{"formula": "clean bixbyite Y2O3(111)", "case": "top Y atom (originally bonded to 5 O), 1.94 nm² supercell", "xc": "r2SCAN+rVV10", "Bader charge of the Y atom [e]": 2.19, "d_min(Y–surface) [Å]": 2.18}
{"formula": "the gas-phase protolysis Al(CH3)3 + H2O2 → Al(CH3)2(OOH) + CH4", "xc": "ωB97X-D3(BJ)", "interatomic distance R(Al-O) of the newly created bond in the first product [Å]": 1.80, "Al–O Mayer bond order in the first product (new bond)": 1.28, "first product's Hirshfeld charge on aluminum [e]": 0.55, "length of the new hydrogen–carbon bond in the second reaction product [Å]": 1.10, "H–C Mayer bond order in the second product (new bond)": 1.00}
{"formula": "CH2C(O)CHC(CH2)O + O → CH2C(O)CHC(CH)O + OH reaction with all species adsorbed on Ru(10-11)", "xc": "rev-vdW-DF2", "C–H distance in the transition state, breaking bond [Å]": 1.57, "d_TS(H-O), forming bond [Å]": 1.12, "modulus of the imaginary harmonic frequency of the transition structure on a rigid slab [cm^-1]": 938, "net Bader charge of the adsorbate at the transition state [e]": -1.82, "ZPE correction to the forward barrier [eV]": -0.16}
{"formula": "alpha-alumina", "case": "Si_i, Δμ_i = 0 for all elements, relative to the elemental phases", "xc": "HSE06", "remark": "a lower state may be missing; not checked against measurements", "defect formation energy of the -2 charge state for E_F at the valence band edge [eV]": 24.73, "defect formation energy of the -4 charge state for E_F at the valence band edge [eV]": 40.15}
{"formula": "clean Co(0001) surface", "case": "Cl atom (in Cl2Si; bonded to Si, and to Co of the surface) of reacted SiHCl3 (split into Cl2Si (on Co), H (on Co) and Cl (on Co)), coverage 1.19 × 10¹⁴ cm⁻²", "xc": "RPBE ΔSCF on r2SCAN+rVV10 geometries", "remark": "not checked against measurements; other products may be lower", "Cl 2p3/2 binding energy plus the adsorbate-free surface's work function minus the 2p3/2 binding energy of Cl bonded to Si in gaseous SiHCl3 [eV]": -2.91}
{"formula": "near-interface Si dangling bond with one Si–Si and two Si–O back bonds in a stack of SiO2 on Si0.75Ge0.25(110) coherently strained to Si", "case": "1.4 Å into the amorphous SiO2 from interface 1, total charge +1, reaction: Si-H + H on an anion → bare Si + H2", "xc": "r²SCAN", "remark": "one path at one site in one model; the same calculation in HSE06 missed its lab check", "forward energy barrier [eV]": 0.33, "activation energy of the reverse reaction [eV]": 0.31, "energy difference between final and initial states, E_f − E_i [eV]": 0.02}
{"formula": "wurtzite ZnO alloyed with Be at 8.33% of the cation sites", "case": "(0001) epitaxial film, -2% biaxial strain, alloy modeled by one Zn44Be4O48 SQS", "xc": "LDA", "remark": "not checked against measurements", "piezoelectric coupling coefficient k_t^2 [%]": 4.4}
{"formula": "alpha-quartz silica", "sg": "P3221, #154", "case": "Se_O, in the q = 0 charge state", "xc": "r²SCAN", "remark": "such values missed their lab check; the frozen core may make Si's shifts 10 to 20% too large", "initial-state Si 2p BE shift vs. pristine bulk (one atom at 2.2 Å from the defect center, lower-valued of 2 distinct environments there) [eV]": -0.05, "initial-state Si 2p core-level binding energy shift relative to the pristine crystal for an atom 2.2 Å from the defect center (higher value of 2 inequivalent site types at that distance) [eV]": 0.02, "ΔE_B(Si 2p) w.r.t. perfect bulk (initial-state approx., 1 atom, 3.2 Å from defect center) [eV]": 0.05, "ΔE_B(Si 2p) w.r.t. perfect bulk (initial-state approx., 1 atom, 3.6 Å from defect center) [eV]": 0.05, "ΔE_B(Si 2p) w.r.t. perfect bulk (initial-state approx., 1 atom, 4.5 Å from defect center) [eV]": 0.08, "ΔE_B(Si 2p) w.r.t. perfect bulk (initial-state approx., 1 atom, 4.8 Å from defect center) [eV]": 0.06}
{"formula": "hcp-Os symmetric tilt GB, GB plane (10-12), tilt axis [1-210]", "xc": "PBEsol", "remark": "not checked against measurements", "work of separation [J/m²]": 6.87}
{"formula": "wurtzite aluminum nitride", "case": "N_Al, charge -3, spin 1/2, about C1 symmetry, nucleus: Al with 4 N at 1.83 to 1.90 Å, 3.64 Å from the atom with the most spin", "xc": "HSE06", "²⁷Al quadrupolar coupling constant [MHz]": -3.92, "electric field gradient asymmetry parameter": 0.30, "local spin population from Voronoi analysis [electrons]": 0.002, "site-projected net spin of s character (PAW sphere) [electrons]": 0.001, "net p-electron spin within the atom's projector augmented-wave sphere [electrons]": 0.001}
{"formula": "amorphous indium gallium oxide (3:1 In:Ga) with one O replaced by F", "case": "parent site O, CN = 4: Ga 1.85 Å, In 2.17 Å, In 2.31 Å, In 2.32 Å, Fermi level: CBM, references: ½F2, ½O2", "xc": "HSE06 (relaxed in HSE06)", "remark": "a learned potential made the glass; not checked against measurements; one site in one model", "formation energy in charge state +1 [eV]": -0.61}
{"formula": "bare Cu(111)", "case": "reaction Hf(NEtMe)4 → C12H31HfN4* + H* (by C-H scission; Hf(NEtMe)4 = tetrakis(ethylmethylamido)hafnium) at a full inhibitor layer of acetylacetone (enol) (bound by Hacac → C5H7O2* + ½ H2; 2.7 per nm²), less one molecule per cell,, 1.48 nm² cell, gas at 10 Pa", "xc": "transition-state theory on rev-vdW-DF2//r2SCAN+rVV10", "remark": "not checked against measurements; from a constrained structure, not a true saddle; the inhibitors move aside, over an unknown barrier; with estimated vibrations", "log k (base 10, k in s⁻¹) for the surface reaction from the adsorbed state at 250 °C": 3.2}
{"formula": "amorphous In-Ga-Zn oxide (In:Ga:Zn = 4:1:1)", "case": "In atom (bonded to 5 O; 3.87 Å from the defect) at an O vacancy holding one H (charge -1; as H on metal; the missing O was bonded to 2 In and 2 Ga; nearest metals Ga at 1.8 Å, Ga at 2.2 Å, In at 2.3 Å, In at 2.3 Å and Ga at 3.4 Å)", "xc": "LAK on r2SCAN geometries", "remark": "such values missed their lab check, which had only other elements; a learned potential made the glass; the structure isn't a minimum in HSE06; it may ionize in a larger cell; metals trap two of the electrons, and in HSE06 such forms are almost never as stable as charge +1", "indium-115 quadrupolar coupling C_Q [MHz]": -213}
{"formula": "electron-induced cleavage of a free ZrCl(OH) molecule into neutral ZrCl, the OH⁺ fragment ion and 2 outgoing electrons", "xc": "r2SCAN-D4//ωB97X-D3(BJ)", "remark": "not checked against measurements; a ground state's spin is unsure", "reaction threshold energy from thermochemistry at 0 K [eV]": 18.50}
{"formula": "amidine formation on Rh(111) via Me-amd(ad) + H2O2(ad) → HMe-amd(ad) + OOH(ad)", "case": "HMe-amd: N,N'-dimethylacetamidine, Me-amd: N,N'-dimethylacetamidinate", "xc": "harmonic transition-state theory on optB88-vdW//rev-vdW-DF2", "remark": "the same calculation in rev-vdW-DF2 missed its lab check on barriers; further bonds break past the saddle", "log10 k_fwd (s⁻¹ per site, unit coverages) at 200 °C": 12.8, "log10 k_fwd (s⁻¹ per site, unit coverages) at 300 °C": 12.6, "log10 k_fwd (s⁻¹ per site, unit coverages) at 400 °C": 12.4}
{"formula": "non-crystalline In-Ga oxide of metal composition In:Ga = 1:1", "case": "O atom (neighbours In at 2.17 Å (which has 5 O), In at 2.17 Å (5 O), In at 2.19 Å (6 O), In at 2.31 Å (6 O)), quenched, defect-free, sample ID 4, 1 eV broadening applied, energy calibrant: measured ZnO peak", "xc": "LAK with a full core hole on r2SCAN geometries", "remark": "such values missed their lab check; a learned potential made the glass", "O K-edge absorption threshold (taken at a cross-section of 0.25 Mb) [eV]": 531.46, "O K-edge absorption centroid position in the 528–548 eV window [eV]": 538.23, "O K-edge XANES peak energy (peak 1 of 2) [eV]": 532.8, "O K-edge photoabsorption peak location (no. 2 of 2) [eV]": 539.7}
{"formula": "the reaction CH3CH2OH* → CH3CHOH* + H* on Mo(110) precovered with 10.7 F per nm²", "case": "1.12 nm² cell", "xc": "r2SCAN+rVV10//rev-vdW-DF2", "remark": "the same calculation in rev-vdW-DF2 missed its lab check on clean surfaces' barriers; the layer rearranges into a higher form than its reference, and a lower one may exist; the layer has a lower arrangement that the search missed; the barrier may be too high, as the path starts above the reactants' lowest state", "reverse activation barrier from the separately adsorbed products [eV]": 1.09}
{"formula": "gaseous Mo(iPr)Cl5", "case": "name: pentachloro(isopropyl)molybdenum", "xc": "ωB97X-D3(BJ)", "zero-point vibrational energy (ZPVE) [eV]": 2.769}
{"formula": "homolytic cleavage of the Y–O bond in gaseous YO", "xc": "ωB97M-V//ωB97X-D3(BJ)", "remark": "not checked against measurements; an atom's spin-orbit lowering may be too small", "BDE(0 K) [eV]": 6.92}
{"formula": "the Pd adatom on Pd/Si-terminated Fe2P-type Pd2Si(10-10)", "case": "ideal cut, lowest-energy termination", "xc": "r²SCAN", "remark": "not checked against measurements; the vibrations may not be converged with the k-points; the crystal distorts easily, so it may depend on the cell; may be far off, as the crystal is nearly unstable", "Vineyard prefactor for hopping along [001] [THz]": 0.42}
{"formula": "dissociation of Sc(CH3CH(CH2)CH3)Br2* into ScBr2* and CH3CH(CH2)CH3* on Al/Sc-terminated Al3Sc(111)", "xc": "harmonic transition-state theory on RPBE//rev-vdW-DF2", "log10 of the forward rate coefficient in s⁻¹ at 200 °C": 6.7, "log10 of the forward rate coefficient in s⁻¹ at 300 °C": 7.6, "log10 of the forward rate coefficient in s⁻¹ at 400 °C": 8.3, "log10 of the backward rate constant in site⁻¹ s⁻¹ at 300 °C and unit coverages": 9.6}
{"formula": "an isolated pair of neutral Mn and Y atoms", "case": "lowest electronic state found, spin-unrestricted", "xc": "scalar-relativistic ωB97M-V", "remark": "unlike r2SCAN's", "number of spin-up minus spin-down electrons with the atoms 0.3 Å apart": 2, "number of spin-up minus spin-down electrons with the atoms 0.35 Å apart": 0.00, "number of spin-up minus spin-down electrons with the atoms 0.45 Å apart": 2, "number of spin-up minus spin-down electrons with the atoms 0.5 Å apart": 0.00, "number of spin-up minus spin-down electrons with the atoms 2.2 Å apart": 4}
{"formula": "isolated neutral Ni–In diatomic system", "case": "ΔE = E_pair − ΣE_atom, lowest electronic state identified", "xc": "scalar-relativistic LDA", "remark": "not checked against measurements", "interatomic potential energy U(r) at r = 2.2 Å [eV]": -2.864}
{"formula": "the aqueous cleavage of the Ge-O bond of GeF3-OSiH3 (a cluster model of SiGe's oxide) by HF with H3O⁺", "case": "3 further explicit waters, etchant at 1 mol/L, its parts already together, associative path", "xc": "ωB97M-V/C-PCM//B3LYP-D4", "remark": "this method missed its lab check; in ωB97M-V/SMD it lies below a neighboring minimum, so is no barrier from that side", "ΔG‡ for H transfer via TS3 measured from the separated reactants at 25 °C [kJ/mol]": -14.7}
{"formula": "the reaction CHCCH* → CHC* + CH* on W(110)", "xc": "optB88-vdW//rev-vdW-DF2", "remark": "not checked against measurements", "reaction energy at infinite separation of the adsorbed species [eV]": -1.20}
{"formula": "AlB2-type TaB2", "sg": "P6/mmm", "case": "r2SCAN structure", "xc": "r2SCAN + Boltzmann transport with a constant mean free path", "remark": "this method missed its lab check", "low-field ordinary Hall constant at 295 K for a field applied along the a direction (positive if hole-like) [×10⁻¹⁰ m³/C]": -1.28, "low-field ordinary Hall coefficient R_H at 295 K for B ∥ c [×10⁻¹⁰ m³/C]": -0.828, "orientationally averaged weak-field ordinary Hall coefficient at 295 K [×10⁻¹⁰ m³/C]": -1.13}
{"formula": "diamond cubic Si", "sg": "Fd-3m", "case": "interstitial Cd, net spin 1 μB at charge +1 and 0 μB at charge 0, in a metastable form at charge 0", "xc": "DD-r2SCAN", "remark": "one charge is never the lowest (negative U); such values missed their lab check", "vertical optical emission energy, conduction band to defect, charge +1 before capture [eV]": 0.27, "vertical photoionisation energy for electron release from charge state 0 [eV]": 0.29, "vertical emission energy for recombination of a valence band hole with the defect in charge state 0 [eV]": 0.86, "vertical hole photoionization energy of the defect in charge state +1 [eV]": 0.87}
{"formula": "gaseous 1-methoxy-2-methyl-2-propanol (Hmmp)", "case": "C atom (bonded to 3 H and O), gas phase, single molecule", "xc": "r2SCAN+rVV10", "C-H bond length (min) [Å]": 1.09, "length of the longest carbon–hydrogen bond [Å]": 1.10, "internuclear distance of the carbon-oxygen bond [Å]": 1.41}
{"formula": "reaction 2 Co(EtCp)2(g) + 1/2 Si2Cl6(g) → Co2Si(s) + 23/6 cyclo[C(CHCH3)CHCHCHCH](g) + 7/12 C2H4(g) + 3 HCl(g)", "xc": "RPBE//rev-vdW-DF2", "remark": "this method missed its lab check, putting depositions too far uphill", "electronic energy change of the reaction, ΔE [eV]": 3.73, "Gibbs free energy change at 200 °C for gaseous reactants and products each at 1 bar [eV]": -0.47, "Gibbs free energy change at 300 °C for gaseous reactants and products each at 1 bar [eV]": -1.24, "Gibbs free energy change at 400 °C for gaseous reactants and products each at 1 bar [eV]": -2.00}
{"formula": "gas-phase reaction Mg(iBu)2 → Mg(iBu) + iBu", "xc": "CCSD(T)//PBE0-D3(BJ)", "remark": "not checked against measurements", "bond strength as the dissociation enthalpy at T = 298 K [kJ/mol]": 251.4}
{"formula": "gas-phase dissociative ionization e⁻ + Ti(iPr)Cl3 → Ti(iPr)Cl2 + Cl⁺ + 2 e⁻", "xc": "PBE0-D3(BJ)//ωB97X-D3(BJ)", "remark": "not checked against measurements", "reaction threshold energy from thermochemistry at 0 K [eV]": 17.19}
{"formula": "homolytic cleavage of the Mg–O bond in gaseous MgO", "xc": "CCSD(T)//ωB97X-D3(BJ)", "remark": "not checked against measurements", "BDE(0 K) [eV]": 2.20}